DFT results

HSE06 hybrid DFT predicts that ordered In₀.₆Al₀.₂Ga₀.₂P₀.₂As₀.₈ (C2) has a shortest distance from In to its first shell of neighbours of 2.558 Å and a longest distance from In to its first shell of neighbours of 2.616 Å. r2SCAN meta-GGA gives Ni₃Pd₃InSn (Pm) a shortest distance from In to its first shell of neighbours of 2.675 Å and a longest distance from In to its first shell of neighbours of 2.842 Å. r2SCAN meta-GGA gives Sr2IrInO6 (C2/m) a shortest distance from In to its first shell of neighbours of 2.139 Å and a longest distance from In to its first shell of neighbours of 2.140 Å. r2SCAN meta-GGA gives Hf₂InTe₄ (P2/m) a shortest distance from In to its first shell of neighbours of 3.375 Å and a longest distance from In to its first shell of neighbours of 3.454 Å. r2SCAN meta-GGA predicts that InAl₂P₃ (C2/m) has a shortest distance from In to its first shell of neighbours of 2.558 Å and a longest distance from In to its first shell of neighbours of 2.671 Å. r2SCAN meta-GGA predicts that ordered In₂.₅Ga₀.₅AlNP₃ (Cm) has a shortest distance from In to its first shell of neighbours of 2.168 Å and a longest distance from In to its first shell of neighbours of 2.567 Å. HSE06 hybrid DFT gives ordered In₀.₆Al₀.₄Sb₀.₆As₀.₄ (Cm) a shortest distance from In to its first shell of neighbours of 2.647 Å and a longest distance from In to its first shell of neighbours of 2.823 Å. r2SCAN meta-GGA predicts that ScIn₂SiS₂ (C2/c) has a shortest distance from In to its first shell of neighbours of 2.718 Å and a longest distance from In to its first shell of neighbours of 3.202 Å. r2SCAN meta-GGA gives In3AlNAs3 (P3m1) (-1.2% biaxial strain in the (0001) plane) (remark: doubtful: the k-mesh, or the interpolation on it, may be too coarse) a shortest distance from In to its first shell of neighbours of 2.161 Å. HSE06 hybrid DFT gives ordered CuInTe₁.₅S₀.₅ (C2) a shortest distance from In to its first shell of neighbours of 2.534 Å and a longest distance from In to its first shell of neighbours of 2.816 Å. r2SCAN meta-GGA predicts that Ni₄CuAgIn₆ (P2/m) has a shortest distance from In to its first shell of neighbours of 2.629 Å and a longest distance from In to its first shell of neighbours of 3.208 Å. r2SCAN meta-GGA gives In₂B₂PAs₃ (Cm) a shortest distance from In to its first shell of neighbours of 2.507 Å and a longest distance from In to its first shell of neighbours of 2.627 Å. r2SCAN meta-GGA gives In₄GaAlAs₆ (Cm) a shortest distance from In to its first shell of neighbours of 2.622 Å and a longest distance from In to its first shell of neighbours of 2.634 Å.